DFT results

amorphous MoO3 with 4.1 OH per nm² (a model of molybdenum's native oxide) versus amorphous SiO2 with 4.1 OH per nm², initial uptake of tricarbonyl(trimethylenemethane)ruthenium after the inhibitor 3-hexyne (100 Pa; a full layer wherever it stays), precursor at 10 Pa by transition-state theory on HSE06-D3(BJ)//r2SCAN+rVV10 (no better than guessing on published processes) (remark: r2SCAN+rVV10 missed its lab check on sticking probabilities; first steps on ideal surfaces, not a film's selectivity; one patch of a glass that a learned potential made; the limits are for a further step that takes 1 s or no time; the reference surface relaxed to a lower form; the slab has a lower form; this approach missed its lab check on selectivity; uptake on oxidised Mo is rough) -> lower bound of log10 of the oxidized-Mo-to-SiO₂ uptake-rate ratio at 250 °C 1.4, lower bound of log10 of the oxidized-Mo-to-SiO₂ uptake-rate ratio at 350 °C -0.6, log10 of the oxidized-Mo/SiO₂ uptake rate ratio, upper limit, at 250 °C 3.7, log10 of the oxidized-Mo/SiO₂ uptake rate ratio, upper limit, at 350 °C 6.1